RPBE-D3//r2SCAN+rVV10 run on WCl5(ads) on surface-fluorinated monoclinic-phase HfO2(-111) with 18.3 F per 100 Å², adsorbed without dissociation, 0.76/nm² (remark: not checked against measurements; the surface is metastable, as it has a lower form; a bond of the surface opens) finished: adsorption energy (negative if bound) = -1.07 eV
B2GP-PLYP-D3(BJ)//ωB97X-D3(BJ) run on the gas-phase dissociative ionization e⁻ + WCpH2 → WCpH + H⁺ + 2 e⁻ (remark: not checked against measurements; a ground state's spin is unsure) finished: thermochemical threshold energy at 0 K = 16.43 eV
r2SCAN+rVV10//rev-vdW-DF2 run on the reaction Ta(NH)I5* → TaI5* + NH* on N-terminated ε-TaN(10-11) (remark: the same calculation in rev-vdW-DF2 missed its lab check; may include the slab's own magnetism; a pose with a barely broken bond is lower; the path may rise further; the barrier may be far too high, as the path may not begin at the reactant's lowest pose; only an estimate, as no saddle converged; a reactant or product has no intact minimum) finished: activation barrier from the adsorbed reactant = 0.50 eV
transition-state theory on PBE0-D3(BJ)//ωB97M-V run on gas-phase reaction Mo(NtBu)2(NMe2)2 + SiH4 → Mo(NtBu)2H(NMe2) + SiH3(NMe2) (remark: not checked against measurements; a lower saddle may have been missed) finished: log10 of the rate per molecule in s⁻¹ under 100 Pa of the co-reactant (200 °C) = -3.3, log10 of the rate per molecule in s⁻¹ under 100 Pa of the co-reactant (300 °C) = -2.5, log10 of the rate per molecule in s⁻¹ under 100 Pa of the co-reactant (400 °C) = -1.9
ωB97M-V//ωB97X-D3(BJ) run on gaseous CH3CHFCH3, name: 2-fluoropropane finished: change in the cation's energy on relaxing from the neutral's geometry = -0.91 eV
PBE0-D3(BJ)//ωB97X-D3(BJ) run on dissociative electron ionisation of an isolated MoH2F3 molecule giving neutral MoH2F2, F⁺ and 2 outgoing electrons (remark: not checked against measurements; a ground state's spin is unsure) finished: thermochemical threshold energy at 0 K = 21.71 eV
r2SCAN meta-GGA run on a-Ga-Zn-O (Ga:Zn = 1:2) containing an O_i defect, charge 0, as a peroxide ion, with O bonded to Zn at 1.92 Å, Zn at 2.08 Å, and O bonded to Ga at 1.88 Å, Zn at 2.03 Å (remark: a learned potential made the glass) finished: O-O bond length = 1.491 Å, highest harmonic wavenumber of the defect's atoms, with the host held = 868 cm-1, mean Bader charge of that O = -0.70 e
r2SCAN + Boltzmann transport with a constant mean free path run on Re2C [P63/mmc], r2SCAN structure (remark: not checked against measurements) finished: transverse orbital magnetoresistance Δρ/ρ (averaged over three axes, with field times mean free path at 100 T nm) = 0.12 %, transverse orbital magnetoresistance Δρ/ρ (averaged over three axes, with field times mean free path at 1000 T nm) = 7.7 %, longitudinal orbital magnetoresistance Δρ/ρ (averaged over three axes, with field times mean free path at 100 T nm) = 0.038 %, longitudinal orbital magnetoresistance Δρ/ρ (averaged over three axes, with field times mean free path at 1000 T nm) = 2.5 %
rev-vdW-DF2 run on substitutional Cl at a site 4.0 Å below the Rh(110) surface (remark: this method missed its lab check on pure metals) finished: substitution energy (Cl taken from gaseous HCl minus ½ H2, Rh returned to solid Rh) = 3.29 eV, segregation energy (from the like site 5.2 Å deep, negative if this site is favored) = -0.01 eV
r2SCAN meta-GGA run on amorphous In-Ga-Zn oxide (In:Ga:Zn = 2:3:1), Ga atom (neighbours O at 1.82, 1.84 and 1.85 Å; nearest metal In at 2.96 Å; 2.19 Å from the defect) at an O vacancy holding one H (charge 0; as H on metal; the missing O was bonded to 2 In and 2 Ga; nearest metals In at 1.7 Å, Zn at 1.8 Å, Ga at 2.2 Å, Ga at 3.2 Å and Ga at 3.6 Å) (remark: a learned potential made the glass; it may ionize in a larger cell; this form is never the stable one in HSE06) finished: net s spin on the atom (in its PAW sphere) = 0.033 electrons, net p spin on the atom (in its PAW sphere) = 0.052 electrons, net d spin on the atom (in its PAW sphere) = 0.019 electrons
rev-vdW-DF2//r2SCAN+rVV10 run on bare Al2O3(0001) (α phase), reaction MoCl5 → MoCl4* + Cl* (dissociative adsorption), 1.37 nm² slab cell (remark: not checked against measurements) finished: adsorption energy before reaction (negative if bound) = -2.90 eV, reaction energy (from the separated reactants to the product, at the best site found) = -3.34 eV
BEEF-vdW on rescaled rev-vdW-DF2 geometries run on inward diffusion of H at the Ni/Si-terminated NiSi(010) surface, axes b < a < c, 1.7 H atoms/nm², from its most stable site up to 2.15 Å deep to that 2.15 to 4.3 Å deep (remark: not checked against measurements) finished: overall barrier (without zero-point energy) = 0.37 eV
r2SCAN meta-GGA run on amorphous 3:1:1 indium-gallium-zinc oxide, O atom (bonded to 3 In and 1 Zn; 2.81 Å from the defect) at an O vacancy holding two H (charge 0; as two H on metals; the missing O was bonded to 2 In and 2 Zn; nearest metals Zn at 1.9 Å, In at 2.2 Å, Zn at 2.5 Å, In at 2.5 Å and Zn at 3.0 Å) (remark: not checked against measurements; a learned potential made the glass; with the core hole its sign may differ) finished: initial-state O 1s binding-energy shift (relative to its element's mean in the defect-free film) = -0.29 eV, initial-state O 1s binding-energy shift (relative to the same atom without the defect) = -0.03 eV
harmonic transition-state theory on optB88-vdW//rev-vdW-DF2 run on surface reaction chain-C6(ads) → 2 CCC(ads) on the Si-terminated (10-12) surface of TaSi2, chain-C6: a chain of bare carbon atoms (remark: the same calculation in rev-vdW-DF2 missed its lab check on barriers; the surface itself rearranges; a much lower path may exist) finished: log10 of the forward rate constant in s⁻¹ (200 °C) = -2.5, log10 of the forward rate constant in s⁻¹ (300 °C) = 0.5, log10 of the forward rate constant in s⁻¹ (400 °C) = 2.6, log10 of the backward rate constant in s⁻¹ (300 °C, per site at unit coverages) = -3.9
RPBE on r2SCAN geometries run on Rh atom occupying an Ru site in amorphous Ru80P20, site-averaged (remark: not checked against measurements; a learned potential made the glass) finished: substitution energy (against bulk Rh and bulk Ru) = -0.18 eV
PBE0-D3(BJ) run on gaseous CdF finished: Cd-F distance (centre to ligand) = 1.993 Å, intrinsic atomic orbital charge on the central Cd = 0.83 e, Bader charge on the central Cd = 0.71 e
optB88-vdW//rev-vdW-DF2 run on Ni4N (tetranickel nitride) [Pm-3m] (remark: not checked against measurements) finished: formation energy = 0.06 eV/atom
r2SCAN meta-GGA run on wurtzite Ga0.75Sc0.25N doped with 12.5% B on the cation sites, 0 GPa, Ga30Sc12B6N48 quasirandom supercell, single configuration (remark: the same calculation in r2SCAN+rVV10 missed its lab check) finished: optical permittivity perpendicular to c = 5.78, optical permittivity along c = 5.91
LAK on r2SCAN geometries run on amorphous 2:1:2 indium-gallium-zinc oxide, In atom (bonded to 6 O; to 5 O without the defect; 2.66 Å from the defect) at interstitial H (charge +1; as a hydroxyl; nearest metals In at 2.6 Å, Zn at 2.7 Å, In at 2.7 Å, In at 2.7 Å and In at 2.8 Å) (remark: such values missed their lab check, which had only other elements; a learned potential made the glass; the sign means little, as η is near 1) finished: quadrupole coupling C_Q of ¹¹⁵In = 205 MHz
transition-state theory on rev-vdW-DF2//r2SCAN+rVV10 run on clean copper (111) surface, reaction RuO4 → RuO4* (between the inhibitors) at a full inhibitor layer of butanoic acid (bound by nPrCOOH → C4H7O2* + ½ H2; 6.1 per nm²), 10 Pa gas pressure, 1.48 nm² cell (remark: not checked against measurements; from a constrained structure, not a true saddle; the adsorbed precursor is ionized, so this holds only at about one per cell; the inhibitors move aside, over an unknown barrier; the top may be a constrained point on the way into the layer; with estimated vibrations) finished: log10 of the rate constant of the reaction from the adsorbed state in s⁻¹ (250 °C) = -6.2
HSE06 ΔSCF on r2SCAN+rVV10 geometries run on clean amorphous InGaZnO4 surface, surface Ga atom (bonded to 4 O, and to N of the adsorbate; 2.0 Å below the adsorbate-free surface's top heavy atom) beside intact adsorbed In(NMe2)3, surface coverage 0.86 nm⁻² (remark: its lab check passed, but had no case like this; one small patch, and a learned potential made the glass; its calibration, in a metal, may not carry over) finished: core-level Ga 2p3/2 binding energy (from the vacuum level of the adsorbate-free surface, calibrated to one measured line) = 1123.33 eV
HSE06 hybrid DFT run on diamond cubic Si [Fd-3m], Ni on Si's site, charge -1, spin 1/2, about Cs symmetry, nucleus: Ni with 4 Si at 2.23 to 2.27 Å, part of the defect and with the most spin (remark: not checked against measurements; not the lowest state that a search found; the ground state is unsure) finished: quadrupole coupling eQVzz/h of ⁶¹Ni = -44.8 MHz, field-gradient asymmetry η = 0.21
r2SCAN meta-GGA run on ZnTe (zinc telluride) [F-43m], complex of a hydrogen interstitial defect and nitrogen at the tellurium position (H_i–N_Te), charge 0, C3v symmetry, atom: the defect's H, with 1 N as neighbours finished: single-atom (Einstein) wavenumber (stiffest axis, with all other atoms held) = 3238 cm-1, single-atom (Einstein) wavenumber (middle axis, with all other atoms held) = 831 cm-1, single-atom (Einstein) wavenumber (softest axis, with all other atoms held) = 830 cm-1
HSE06 on r2SCAN geometries run on amorphous 1:1:4 indium-gallium-zinc oxide, Zn atom (neighbours O at 1.91, 1.98 and 2.01 Å; nearest metal Zn at 2.84 Å; 1.88 Å from the defect) at an O vacancy (charge +1; the missing O was bonded to 1 Ga and 2 Zn; nearest metals Ga at 1.7 Å, Zn at 1.9 Å, Zn at 2.8 Å, Ga at 3.3 Å and Zn at 3.4 Å) (remark: not checked against measurements; a learned potential made the glass; the isotropic part lacks core polarization; this form is never the stable one in HSE06) finished: isotropic ⁶⁷Zn hyperfine coupling = 157 MHz, principal ⁶⁷Zn hyperfine value (smallest in size) = 148 MHz, principal ⁶⁷Zn hyperfine value (middle in size) = 150 MHz, principal ⁶⁷Zn hyperfine value (largest in size) = 173 MHz